First-principles data

TaF5* → TaF4* + F* on Al3Ta(110), Al-terminated, 5.0 C2H5 nm⁻² precoverage, slab cell with a surface area of 1.4 nm²; harmonic transition-state theory on optB88-vdW//rev-vdW-DF2 (remark: the same calculation in rev-vdW-DF2 missed its lab check on clean surfaces' barriers; the layer rearranges into a higher form than its reference, and a lower one may exist; may be too fast, as any rise to the separated fragments isn't counted); log10 of the forward rate coefficient in s⁻¹ at 200 °C: 10.8; log10 of the forward rate coefficient in s⁻¹ at 300 °C: 11.1; log10 of the forward rate coefficient in s⁻¹ at 400 °C: 11.3; log10 of the unblocked reaction probability per gas-surface encounter at 300 °C (no blocking by the layer): -0.4